Simulation summary

rhombohedral AgPt₂IrO₆ [R3]; MN12-SX; calculated Eg: 0.8 eV
tetragonal Al₂Ir₃Mn [P4/mmm]; PBEsol+DMFT (remark: not the ground state); maximum long-time d-shell magnetic moment in the paramagnetic phase: 3.749 μ_B; maximum instantaneous local moment of a d shell: 3.884 μ_B
triclinic ZrCaSiGeO₇ [P1], -0.8% biaxial strain in the (001) plane; HSEsol; calculated Eg: 6.4 eV
trigonal ordered Ga₀.₈₇₅Al₀.₁₂₅Te₀.₂₅Se₀.₇₅ [P3m1], +2% uniaxial strain along [1-100]; rev-vdW-DF2; volume per atom: 27 A^3/atom